First-principles data

CaMgSi2O6 (amorphous), reaction Ca-O + HF → Ca-F + H-O of one molecule with one Ca-O bond, site: one bond selected for low TS energy, length: 2.31 Å, attacked Ca neighbours: 6 O, leaving O neighbours: 1 Si + 2 Ca, angles to the bond at O: 108°, 132° / r²SCAN+rVV10 (remark: a learned potential made the glass; other bonds change too; the molecule falls apart with no barrier; the attacked bond doesn't fully break) / zero-point energy correction to the reaction energy (relative to the free gas and the empty glass) 0.08 eV
amorphous SiO2 with an OH coverage of 4.1 nm⁻², etch step (*O)SiF3 + HF(g) + NH3(g) → *OH + NH3(g) + SiF4(g) (HF breaking the last Si-O back bond, with NH3 as the proton's relay; once the site has reacted with 1 HF), site with one Si atom initially bonded to three F (1.56, 1.57, 1.57 Å) and one O (1.59 Å), 1.45 nm² surface cell / r²SCAN+rVV10 (remark: one patch of a glass that a learned potential made; one site of one small amorphous model; the surface is metastable, as it has a lower form) / reaction ZPE change, ΔZPE_rxn (separated products minus separated reactants) 0.06 eV
amorphous Si:H at 10 at.% H concentration (cell composition H12Si108), reaction Si-Si + HBr → Si-Br + H-Si of one molecule with one Si-Si bond, for one 2.31 Å bond taken as typical, between an attacked Si with 4 Si nearest neighbours and a leaving Si with 4, at 100°, 103° and 109° to the bond / r²SCAN+rVV10 (remark: a learned potential made the glass; other bonds change too; some cells of the glass have a lower form; the molecule splits at another bond first; the attacked bond doesn't fully break) / zero-point energy correction to the reaction energy (relative to the free gas and the empty glass) 0.05 eV
hydroxylated ZnO (wurtzite) (0001), 5.6 bridging OH/nm^2, reaction O-H* + Zn(acac)2 → O-Zn(acac)* + Hacac (first ligand exchange), 1.08 nm² simulation cell / r²SCAN+rVV10 (remark: the polar slab has an unscreened field) / difference in zero-point energy between the separated products and the separated reactants (products minus reactants) 0.02 eV
H/Si0.5Ge0.5(100)-(2×1) at a coverage of one H on each dimer atom, etch step (*Si)Si(OH)3 + H2O(g) → *SiH + Si(OH)4(g) (H2O breaking the last Si-Si back bond; once the site has reacted with 2 H2O), 1.22 nm² cell, at the silicon atom that initially has bonds of 1.63, 1.64 and 1.64 Å to oxygen and 2.35 Å to silicon and loses the 2.35 Å bond / r²SCAN+rVV10 (remark: may include the relief of strain in an etched pit; one random arrangement of the alloy) / zero-point correction ΔE_ZPE to the energy of reaction from isolated reactants to isolated products -0.01 eV
clean, unpassivated diamond(100) (2 × 1) with non-buckled dimers, etch step F2(g) → 2 F (each on 1 C) (F2 breaking its F-F bond), lateral cell size: 1.01 nm² / r²SCAN+rVV10 (remark: r2SCAN+rVV10's magnetism here may be an artefact) / ZPE correction to the reaction energy (separated reactants → product) 0.11 eV
(110)-oriented silicon in which every top surface atom carries one H atom, etch step (*Si)(*SiH)2SiH → the surface without it + SiH2(g) (SiH2 leaving, with its neighbour's H), lateral cell size: 1.25 nm² / r²SCAN+rVV10 (remark: for the first to leave a perfect terrace) / ZPE correction to ΔE to the separated products -0.22 eV
fluorinated monoclinic ZrO2(-111) surface at a F coverage of 18.0 nm⁻², ligand transfer F* + TiCl4 → Cl* + TiFCl3, which hands Cl to a top Zr atom (originally bonded to 5 F and 3 O; already with 2 Cl in place of as many F), in-plane supercell area: 1.33 nm2 / r²SCAN+rVV10 (remark: other bonds change too; the ligand ends on another atom; the starting surface has a lower form; the surface is metastable, as it has a lower form) / reaction ZPE change, ΔZPE_rxn (separated products minus separated reactants) 0.00 eV
GaN(0001) with three F for every four top Ga atoms, etch step *GaF2 + HCl(g) → *GaF2-Cl + H (on 1 N), where Cl is shared with Ga and Ga (HCl splitting its H-Cl bond), in-plane supercell area: 1.05 nm2 / r²SCAN+rVV10 (remark: other bonds change too; the polar slab has an unscreened field) / zero-point energy correction to the reaction energy, from separated reactants to product 0.16 eV
pristine Ni(111) surface, etch step HBr(g) → Br (on 3 Ni) + H (on 3 Ni) (HBr breaking its H-Br bond), in-plane supercell area: 0.83 nm2 / r²SCAN+rVV10 / zero-point energy correction to the reaction energy, from separated reactants to product 0.04 eV
fluorinated α-Al2O3 (0001) surface with an F coverage of 15.3 nm⁻², ligand transfer F* + SiCl(CH3)3 → Cl* + SiF(CH3)3, which hands Cl to a top Al atom (originally bonded to 3 O and 3 F), in-plane supercell area: 1.37 nm2 / r²SCAN+rVV10 (remark: a surface atom is also pulled from its site; the product has a lower form) / reaction ZPE change, ΔZPE_rxn (separated products minus separated reactants) -0.01 eV
otherwise H-covered AlN(0001), reaction GaCl(g) + NH2* → NH(GaHCl)* (insertion in a surface bond) at a surface Al atom, H on three top atoms in four, a neighbouring Al bears H, 1.00 nm² cell / r²SCAN+rVV10 (remark: other bonds change too; the surface rearranged as it relaxed) / zero-point energy correction to the reaction energy from the separated reactants to the product -0.09 eV